DFT results

crystal, space group, method, result
BaCoV2O8, P-3, r²SCAN+U, number of 5p electrons per barium atom in filled states 5.9; occupied Ba 5p band centre relative to the VBM -10.03 eV; number of 3d electrons per cobalt atom in filled states 6.8; occupied Co 3d band centre relative to the VBM -3.47 eV; number of 3d electrons per vanadium atom in filled states 2.9; occupied V 3d band centre relative to the VBM -2.83 eV
Zr3Br4Cl2, P3m1, r²SCAN+rVV10, energy offset between the first and second valence bands 0.05 eV